- HfTiCN (space group P-6m2), 4 + 4 superlattice: LDA energy of formation -1.41 eV per atom
- CsRbSe (space group P4/mmm), 4 + 4 superlattice: PBEsol energy of formation -1.07 eV per atom